Calculated properties

According to DFT-PBEsol, PbZrN₂ (R-3m, No. 166) has an E_f of -0.69 eV per atom.